First-principles data

crystal	case	theory	remark	isotropic ¹¹⁵In hyperfine coupling [MHz]	principal ¹¹⁵In hyperfine value (smallest in size) [MHz]	principal ¹¹⁵In hyperfine value (middle in size) [MHz]	principal ¹¹⁵In hyperfine value (largest in size) [MHz]
amorphous InGaZnO4	In atom (neighbours O at 2.06, 2.08, 2.15 and 2.27 Å; nearest metal Ga at 3.08 Å; 1.99 Å from the defect) with the most spin in its sphere at an O vacancy (charge +1; the missing O was bonded to 2 In, 1 Ga and 1 Zn; nearest metals In at 2.0 Å, Zn at 2.2 Å, Ga at 2.3 Å, In at 2.8 Å and Zn at 3.2 Å)	LAK on r²SCAN geometries	not checked against measurements; a learned potential made the glass; it may ionize in a larger cell; the isotropic part lacks core polarization; this form is never the stable one in HSE06	3021	2944	2950	3168